DFT results

Within RPBE ΔSCF on r²SCAN+rVV10 geometries, a surface Ir atom (bonded to 9 Ir, and to Br of the adsorbate; 1.2 Å below the adsorbate-free surface's top heavy atom) beside adsorbed atomic Br on Ir(111) slab with a p(2×2) array of O adatoms in threefold fcc positions (¼ monolayer) (coverage 0.98 × 10¹⁴ cm⁻²) is found to have a binding energy of the Ir 4f7/2 photoemission line (zero at the Fermi level, calibrated using one measured line) of 60.52 eV and a ΔBE(Ir 4f7/2) vs. the substrate peak of -0.29 eV.